monoclinic Au₂Mg₃Zn₄ (C2/m); r²SCAN; cell volume per atom: 18 Å3/atom
ZrTaSi2C4 (P1); SevenNet-l3i5 (machine-learned potential); cell volume per atom: 13 Å3/atom
monoclinic Pb₂SeSrTe₂ (C2/m); GGA-PBEsol; cell volume per atom: 33 Å3/atom
tetragonal Pd₁₂V₂W (I4/m); PET-OMat-S (machine-learned potential); cell volume per atom: 15 Å3/atom
rhombohedral ordered CdSe₀.₆Te₀.₄ (R3m); bond-order (force field); cell volume per atom: 30 Å3/atom
KOsOBr4 (C2/m); rVV10; cell volume per atom: 25 Å3/atom
tetragonal BaCuPdSb₂ (P4/nmm); PET-MAD-S 1.6 (machine-learned potential); cell volume per atom: 24 Å3/atom
orthorhombic Hg₂MgTe₃ (Imm2); PET-MAD-S 1.6+D3(BJ) (machine-learned potential); cell volume per atom: 34 Å3/atom
In5AlP4Sb2 (Pm); r²SCAN; cell volume per atom: 28 Å3/atom
tetragonal Bi₂InTi₅ (I4/mcm); GGA-PBEsol; cell volume per atom: 19 Å3/atom
orthorhombic S₅Ti (Cmcm); rVV10; cell volume per atom: 21 Å3/atom
tetragonal Cr₈Ru (I4/mmm); r²SCAN; cell volume per atom: 12 Å3/atom